DFT results

formula & symmetry & theory & result \\
\hline
Bi₂MnTiO₆ & P1 & r2SCAN+U & volume 14.4 Å³ per atom \\
RhIrSe₃ & R3̄ & r2SCAN+rVV10 & density 9.37 g/cm³; energy above competing phases 30 meV/atom; cohesive energy 4.72 eV/atom \\
InTi₂O₅ & C2/m & revTPSS & density 4.77 g/cm³ \\
MoTeSe & R3m & r2SCAN+rVV10 & volume 23.0 Å³ per atom \\